Computed values

With r²SCAN+rVV10, we obtain for Fm-3m Ag(110) on Pnma YScO3(001) a shortest nearest-neighbour distance across the interface of 2.22 angstrom and an interface dipole barrier of 0.0754 eV.
With r²SCAN+rVV10, we obtain for R-3m PtCoO2(01-12) on F-43m BeTe(110) a shortest nearest-neighbour distance across the interface of 1.57 angstrom and an interface dipole barrier of 0.513 eV.
With r²SCAN+rVV10, we obtain for the bcc Nb(110)/cubic ZnS(110) interface a shortest nearest-neighbour distance across the interface of 2.48 angstrom and an interface dipole barrier of 0.502 eV.
With r²SCAN+rVV10, we obtain for the monoclinic CuAl(001)/antifluorite K<sub>2</sub>Te(111) interface a shortest nearest-neighbour distance across the interface of 2.63 angstrom and an interface dipole barrier of 2.84 eV.
Calculations on the CrB-type NiB(111)/tetragonal SnO<sub>2</sub>(100) interface, coincidence cell 2 with r²SCAN+rVV10 yield a shortest nearest-neighbour distance across the interface of 1.35 angstrom and an interface dipole barrier of -0.933 eV.
With r²SCAN+rVV10, we obtain for the orthorhombic AuSn<sub>4</sub>(001)/trigonal La<sub>2</sub>O<sub>3</sub>(0001) interface a shortest nearest-neighbour distance across the interface of 2.12 angstrom and an interface dipole barrier of 0.803 eV.
Calculations on the hexagonal Ti(10-11)/perovskite CaSnO<sub>3</sub>(010) interface with r²SCAN+rVV10 yield a shortest nearest-neighbour distance across the interface of 1.90 angstrom and an interface dipole barrier of 0.570 eV.
With r²SCAN+rVV10, we obtain for the orthorhombic Ir<sub>2</sub>Si(100)/cubic BaO(100) interface a shortest nearest-neighbour distance across the interface of 2.18 angstrom and an interface dipole barrier of 2.72 eV.
With r²SCAN+rVV10, we obtain for the tetragonal Mo<sub>3</sub>B<sub>2</sub>(110)/cubic ZnS(110) interface a shortest nearest-neighbour distance across the interface of 1.87 angstrom and an interface dipole barrier of 0.717 eV.
With r²SCAN+rVV10, we obtain for the tetragonal BaHI(001)/cubic Si(111) interface a shortest nearest-neighbour distance across the interface of 2.74 angstrom.
With r²SCAN+rVV10, we obtain for Pnnm CuSe2(010) on R-3c InF3(10-14), fit 2 a shortest nearest-neighbour distance across the interface of 2.13 angstrom and an interface dipole barrier of -2.43 eV.
Calculations on P4/nmm ZrSiS(001) on P42/nmc ZrO2(001) with r²SCAN+rVV10 yield a shortest nearest-neighbour distance across the interface of 2.24 angstrom and an interface dipole barrier of 0.426 eV.